HSE06 run on 4H-SiC (space group P63mc), chlorine-nitrogen pair (Cl_C–N_C), 4H polytype, charge -1, spin 1/2, on the hexagonal site of C and the hexagonal site of C, about C1 symmetry, nucleus: C with 4 Si at 1.84 to 1.90 Å, 1.84 Å from the atom with the most spin finished: ¹³C isotropic hyperfine parameter a_iso = 28.9 MHz, axial component b of the carbon-13 hyperfine tensor (A∥ = a + 2b) = 1.92 MHz, Voronoi spin population of the atom = 0.032 electrons, local s-channel spin population (PAW-sphere projection) = 0.004 electrons, p-orbital spin population in the atom's PAW sphere = 0.004 electrons
HSE06 run on C (space group Fd-3m), Mg on C's site next to Si on C's site, charge -1, spin 1/2, about Cs symmetry, nucleus: C with 4 C at 1.49 to 1.58 Å, 2.2 Å from the atom with the most spin, mean of 2 alike finished: ¹³C isotropic hyperfine parameter a_iso = 38.1 MHz, axial component b of the carbon-13 hyperfine tensor (A∥ = a + 2b) = 1.59 MHz, Voronoi spin population of the atom = 0.019 electrons, local s-channel spin population (PAW-sphere projection) = 0.005 electrons, p-orbital spin population in the atom's PAW sphere = 0.005 electrons
r²SCAN on HSE06 geometries run on BN (space group F-43m), C on N's site next to a vacancy of B, charge -1, spin 1/2, about Cs symmetry, nucleus: C with 3 B at 1.56 Å, part of the defect, 2.75 Å from the atom with the most spin (remark: in a test radical the isotropic part was over 25% off the all-electron value) finished: ¹³C isotropic hyperfine parameter a_iso = 1.86 MHz, axial component b of the carbon-13 hyperfine tensor (A∥ = a + 2b) = -5.43 MHz